DFT results

- Sc2Si4O11 [P-1], ε_[100] = +0.8%, uniaxial: r²SCAN+D3(BJ) (remark: doubtful) hole mass (harmonic mean over directions) 5.720 m_e
- C3H3N7S3 [P-1]: r²SCAN+D3(BJ) (remark: doubtful) hole mass (harmonic mean over directions) 4.656 m_e
- W2SrBaO8 [I-4]: GAM (remark: doubtful) hole mass (harmonic mean over directions) 3.232 m_e
- Al2CaTe4 [I422], +1% (110) biaxial strain: DFT-r2SCAN (remark: doubtful) hole mass (harmonic mean over directions) 0.523 m_e
- Au3RbS2 [C2/m]: DFT-r2SCAN (remark: doubtful) hole mass (harmonic mean over directions) 1.492 m_e
- Lu2Si2O7 [C2/m], pressure: 3 GPa: DFT (LDA) hole mass (harmonic mean over directions) 2.546 m_e
- C2H6Br5SeTa [Cmc21]: DFT (LDA) hole mass (harmonic mean over directions) 2.537 m_e
- RbNaCu4Cl4I2 [Pm]: DFT-HSE06 (remark: doubtful) hole mass (harmonic mean over directions) 2.280 m_e
- Sc2GeO5 [C2/c], ε_[010] = -2%, uniaxial: DFT-HSE06 (remark: doubtful) hole mass (harmonic mean over directions) 2.875 m_e
- C7H3F2N [P21/m], at 1 GPa: rVV10 (remark: doubtful) hole mass (harmonic mean over directions) 2.699 m_e
- CrBiBr6 [C2]: rVV10 hole mass (harmonic mean over directions) 2.310 m_e, largest spin moment on one atom 2.864 μB
- C4H8N2O3 [P2_1]: rVV10 (remark: doubtful) hole mass (harmonic mean over directions) 2.627 m_e
- CoPS [Pca2_1]: DFT-PBEsol (remark: doubtful) hole mass (harmonic mean over directions) 0.506 m_e
- Y6WO12 [R-3]: DFT-r2SCAN (remark: doubtful) hole mass (harmonic mean over directions) 2.190 m_e
- C51H33Cl3O4S4 [P1]: rVV10 hole mass (harmonic mean over directions) 4.292 m_e
- MgAl2O4 [R3m], -3.6% uniaxial strain along [11-20]: DFT-r2SCAN (remark: doubtful) hole mass (harmonic mean over directions) 1.806 m_e
- C7H8N2O2 [Cc]: r²SCAN+D3(BJ) hole mass (harmonic mean over directions) 2.422 m_e
- BiCa4Se2Cl [I4/mmm]: DFT (LDA) (remark: doubtful) hole mass (harmonic mean over directions) 0.318 m_e
- Ra2SH2 [I4/mmm]: TASK (remark: doubtful) hole mass (harmonic mean over directions) 1.892 m_e
- AuNaI6 [P-1]: r²SCAN+SOC (remark: doubtful) hole mass (harmonic mean over directions) 0.554 m_e
- Ag3Cd2PO6 [C2/m]: DFT-r2SCAN (remark: doubtful) hole mass (harmonic mean over directions) 1.573 m_e
- GaAlP2Te4Se4 [P1], ε_[100] = -0.5%, uniaxial: GLLB-SC (remark: doubtful) hole mass (harmonic mean over directions) 0.526 m_e
- YLaNa2Se4 [P2/m]: DFT-PBEsol hole mass (harmonic mean over directions) 0.508 m_e
- ZnPbTe2 [R3m]: optB88-vdW hole mass (harmonic mean over directions) 0.419 m_e